Calculated properties

rev-vdW-DF2//r2SCAN+rVV10 gives the reaction Zr(acac)* + F* + Sn(acac)2(g) → Zr(acac)2* + SnF(acac)(g) at a top Zr atom (originally bonded to 6 F) on amorphous ZrF4 (1.39 nm² cell) (remark: not checked against measurements; a state may be metastable; crowded by its periodic images; one site of one small amorphous model) a reaction energy of the ligand's uptake of -0.57 eV.

r2SCAN+rVV10 gives one Ar atom in a-HfSiO4 (at one cell's lowest site, centred 3.23 Å from the nearest atom of the undisturbed glass, closest contact Ar to O 3.27 Å, at rest) (remark: a learned potential made the glass) a highest harmonic frequency of the guest (host atoms fixed) of 80 cm^-1, a 2nd largest harmonic wavenumber of the guest species with the host immobilized of 50 cm^-1 and a guest harm. vib. freq. (3rd highest, glass fixed) of 30 cm^-1.

harmonic transition-state theory on r2SCAN+rVV10//rev-vdW-DF2 gives the reaction NH3* → NH2* + H* on Si-terminated tetragonal MoSi2(112) (remark: the same calculation in rev-vdW-DF2 missed its lab check on barriers) a log₁₀ of the forward rate constant k_f (s⁻¹) at 200 °C of 4.4, a log₁₀ of the forward rate constant k_f (s⁻¹) at 300 °C of 5.7, a log₁₀ of the forward rate constant k_f (s⁻¹) at 400 °C of 6.7, a common logarithm of the rate constant of the back reaction in s⁻¹ per site, at 300 °C and unit coverages of -1.2 and a log10 of the fraction of gas-phase collisions with the surface that lead to reaction at 300 °C of -1.0.

HSE06 + Boltzmann transport with a constant relaxation time predicts that hexagonal Ir5La (P6/mmm) (r2SCAN structure) (remark: the same calculation in r2SCAN missed its lab check on Hall coefficients for a constant mean free path) has an ordinary R_H at 295 K (H ∥ a, low-field limit, negative if electron-like) of 1.55 ×10⁻¹⁰ m³/C, an initial slope dρ_H/dB of the ordinary Hall resistivity at 295 K for B ∥ c (negative if electron-like) of 2.76 ×10⁻¹⁰ m³/C and a low-field ordinary Hall constant at 295 K, averaged over field directions (positive if hole-like) of 1.95 ×10⁻¹⁰ m³/C.

DFT (r2SCAN) predicts that a single interstitial Zn atom in a-CaMgSi2O6 (charge 0, mean over cells' lowest sites) (remark: a learned potential made the glass) has a QTAIM charge of Zn of 0.10 e and a net spin magnetization of 0 μ_B.

PBEsol on rescaled r2SCAN geometries gives a free-standing 0.6 nm diameter [100] nanowire of CuAl2 (I4/mcm) (12 atoms per repeat, as Al8Cu4, 300 K, current along the wire) (remark: not checked against measurements; partly reconstructed from the ideal cut) a ballistic conductance for a Fermi level shift of -0.2 eV of 3.11 G₀, a ballistic conductance for a Fermi level shift of -0.1 eV of 3.36 G₀, a ballistic conductance for a Fermi level shift of +0.1 eV of 3.09 G₀ and a ballistic conductance for a Fermi level shift of +0.2 eV of 3.89 G₀.

ωB97X-D3(BJ) gives gaseous GeH2Cl (name: chlorogermyl radical) a r(Ge-H) (center to ligand) of 1.541 angstrom, a Ge–Cl distance of 2.152 angstrom, a θ(Cl–Ge–H) of 107 degrees and a hydrogen–germanium–hydrogen angle of 112 degrees.

hybrid DFT (HSE06) gives W-doped t-HfO2 (P42/nmc) with 12.5% of cation sites substituted and 6.25% of cation sites vacant for charge compensation (stress-free, one quasi-random Hf26W4O64 cell) (remark: not checked against measurements; the tetragonal cell is distorted, and is tetragonal only on average) a calculated E_gap (counting any defect levels) of 4.1 eV.

harmonic transition-state theory on RPBE//rev-vdW-DF2 predicts that the reaction Ru(cymene)(tmm)* → Ru(cyclo[C(CH(CH3)2)CHCHC(CH2)CHCH])(tmm)* + H* on Ru(0001) (cymene: p-cymene, tmm: trimethylenemethane) has a common logarithm of the rate constant of the back reaction in s⁻¹ per site, at 300 °C and unit coverages of -10.6 and a log10 of the fraction of gas-phase collisions with the surface that lead to reaction at 300 °C of -16.5.

DFT (r2SCAN) predicts that C on Si's site next to Zn on Si's site in diamond cubic Si (Fd-3m) (net spin 2 μB at charge 0 and 1 μB at charge -1) (remark: the spin is unsure; depends on the cell's size; such values missed their lab check) has a Franck–Condon relaxation energy in charge state 0 after a vertical transition from charge state -1 of 0.06 eV, a Huang-Rhys parameter for charge state 0, from the relaxed geometry of charge state -1 of 3.0, an effective phonon energy at charge 0, 0/-1 configuration coordinate of 21 meV, an effective phonon energy at charge -1, 0/-1 configuration coordinate of 24 meV and a PL FWHM (0 K, hole capture, initial charge -1) of 0.07 eV.

r2SCAN ΔSCF gives a nearest-neighbor H_i–Al_Ga pair in beta-gallium(III) oxide (charge +1, on the Ga site with 6 O at 1.94 to 2.08 Å, atom: O with 1 H at 0.98 Å and 3 Ga at 1.94 to 2.14 Å, 1.0 Å from the defect) (remark: such values missed their lab check) a ΔE_B(O 1s) relative to the same site in the perfect lattice of 2.66 eV, a ΔE_B(O 1s) relative to the perfect-crystal O site average of 2.44 eV, an initial-state component of the oxygen 1s XPS chemical shift, referenced to the same crystallographic site in the defect-free host of 2.20 eV and a final-state term of the O 1s CLS (referenced to the equivalent site in the defect-free bulk) of 0.46 eV.

DFT (r2SCAN) gives an As_O center in t-zirconium dioxide a shortest As–Zr bond length, q = -1 of 2.44 angstrom and an arsenic displacement from the lattice site in the -1 charge state of 0.40 angstrom.

hybrid DFT (HSE06) predicts that an O vacancy with added 2 F near the interface of amorphous HfO2 on amorphous In3GaZn2O8 (0.0 Å into the amorphous HfO2 from interface 2) (remark: one site in one model) has a net spin polarization N↑ − N↓ in charge state +2 of 0.00 μ_B.

r2SCAN+rVV10 gives a full inhibitor layer of octylphosphonic acid (bound by OctPO3H2 → PC8H18O3* + ½ H2) on clean (111) facet of Cu (1.48 nm² cell, 5.4 molecules per nm²) a work function Φ of 3.73 eV.

RPBE//rev-vdW-DF2 gives SiHN(CH3)2 on Mo(321) (remark: the same calculation in rev-vdW-DF2 missed its lab check) a formation energy referenced to gas-phase CH4, NH3, SiH4 and H2 of 0.39 eV.

RPBE//rev-vdW-DF2 gives the surface dissociation step HCHO* + * → CH2* + O* on Al/Co-terminated CoAl(110) (remark: not checked against measurements) a reaction energy E_rxn, non-interacting separate adsorbates of -0.53 eV.